- NaHP2O6 in C2/c: r²SCAN conduction-band effective mass 0.57 m₀
- ScAlV2O6 in P1: r2SCAN+U conduction-band effective mass 8.10 m₀